Crystal  Space group  System  Method  Strain energy [meV per atom]  Applied uniaxial stress (σ > 0 for tension) [GPa]
Sc4PAs3  Cmmm  -1.5% uniaxial strain along [010]  PET-OMat-S (machine-learned potential)  2.805  -3.041
15R-SiC  R3m  -0.8% uniaxial strain along [11-20]  SevenNet-l3i5 (machine-learned potential)  0.695  -2.637